Simulation summary

According to r²SCAN+rVV10 shifted to the HSE06 gap, InAgCl₄ (P4̄2c) has a direct absorption edge (α = 1 μm⁻¹) of 3.84 eV, a calculated absorption onset energy minus bandgap of 0.04 eV, a direct absorption edge (α = 10 μm⁻¹) of 4.85 eV, a direct absorption coefficient at 589 nm of 0.00 per μm and a η_max of an ideal 0.5 μm thick solar cell (direct transitions only) of 0.2 %.

At the r²SCAN+rVV10 level, C₁₀H₁₂O₄ (P2₁) shows a minimum carbon–hydrogen bond distance d_min of 1.09 angstrom, a minimum carbon–oxygen bond distance d_min of 1.20 angstrom and a shortest C–C bond length of 1.50 angstrom.